{"compound": "BaSi(PO4)2", "space_group": "R-3m", "method": "DFT-HSE06", "computed band gap [eV]": 6.5}
{"compound": "Br2I4NpRb2", "space_group": "C2/m", "method": "r2SCAN+rVV10", "computed band gap [eV]": 1.3}
{"compound": "RbCaZnCl5", "space_group": "C2/c", "method": "DFT-HSE06", "computed band gap [eV]": 6.2}
{"compound": "Ce2Co4GeP3", "space_group": "P-4m2", "method": "DFT-r2SCAN", "computed band gap [eV]": 0.0}
{"compound": "Cl6Mn2Sr", "space_group": "P-31m", "method": "DFT-HSE06", "computed band gap [eV]": 5.2}
{"compound": "B2SiTi5", "space_group": "I4/mcm", "method": "DFT-r2SCAN", "computed band gap [eV]": 0.0}
{"compound": "ZrTiIr2", "space_group": "Cmcm", "method": "DFT-r2SCAN", "computed band gap [eV]": 0.0}
{"compound": "Ti4SiN2S", "space_group": "P-6m2", "method": "DFT-r2SCAN", "computed band gap [eV]": 0.0}
{"compound": "O8Rb4Sr3U", "space_group": "R-3m", "method": "DFT-r2SCAN", "computed band gap [eV]": 1.1}
{"compound": "RbRh(SO4)2", "space_group": "C2/m", "method": "DFT-HSE06", "computed band gap [eV]": 3.4}
{"compound": "C10H12Cl2N2Si", "space_group": "C2/c", "method": "r2SCAN+rVV10", "computed band gap [eV]": 3.6}
{"compound": "wurtzite BeO", "space_group": "P63mc", "method": "DFT-HSE06", "computed band gap [eV]": 9.6, "expt.": "band gap = 10.6 eV"}
{"compound": "AuCsF6Rb", "space_group": "Cm", "method": "DFT-r2SCAN", "computed band gap [eV]": 1.2}
{"compound": "Ba2HfS2Se2", "space_group": "I4/mmm", "method": "DFT-HSE06", "computed band gap [eV]": 1.4}
{"compound": "CrO4Sb", "space_group": "I-4m2", "method": "r2SCAN+U", "computed band gap [eV]": 1.6}
{"compound": "CoO6PuZn", "space_group": "P-31c", "method": "r2SCAN+U", "computed band gap [eV]": 1.2}
{"compound": "Na3Li3Mn2(CO3)2(PO4)2", "space_group": "P1", "method": "DFT-HSE06", "computed band gap [eV]": 5.2}
{"compound": "AsIrP", "space_group": "P21/c", "method": "DFT-HSE06", "computed band gap [eV]": 0.9}
{"compound": "AsLa3O6", "space_group": "Cmc21", "method": "DFT-HSE06", "computed band gap [eV]": 4.4}
{"compound": "Ag2F6MgPd", "space_group": "C2/m", "method": "DFT-HSE06", "computed band gap [eV]": 3.2}
{"compound": "Sr3Pt8In", "space_group": "R3m", "method": "DFT-r2SCAN", "computed band gap [eV]": 0.0}
{"compound": "K3ZnF6", "space_group": "P-1", "method": "DFT-HSE06", "computed band gap [eV]": 1.2}
{"compound": "O8P2PtSr", "space_group": "C2/m", "method": "DFT-r2SCAN", "computed band gap [eV]": 2.1}
{"compound": "Ag3Na2O6Os", "space_group": "C2/m", "method": "DFT-HSE06", "computed band gap [eV]": 1.1}